Computed values

r2SCAN gives Pt5Au [P4/mmm] (at 5 GPa) a volume of 15.3 Å³ per atom.
vdW-DF-C09 predicts that VPd<sub>2</sub>Cu [P4/mmm, tetragonal] has a volume of 13.3 Å³ per atom.
AM05 gives Nb<sub>3</sub>CrC<sub>4</sub> [Pm-3m, cubic] ((001)-plane biaxial strain: -1%) a volume of 10.5 Å³ per atom.
HSE06 gives ZnInAlSeS<sub>3</sub> [P1, triclinic] a volume of 23.8 Å³ per atom.
rev-vdW-DF2 gives HfZr<sub>2</sub> [P6/mmm, hexagonal] ((0001)-plane biaxial strain: -1.5%) a volume of 21.9 Å³ per atom.
vdW-DF3-opt1 gives MgNaN [Ama2, orthorhombic] a volume of 16.8 Å³ per atom.
MS-B86bl predicts that La<sub>3</sub>C<sub>2</sub> [P-3m1, trigonal] has a volume of 25.9 Å³ per atom.
r2SCAN gives β-Ta<sub>2</sub>N a volume of 13.3 Å³ per atom.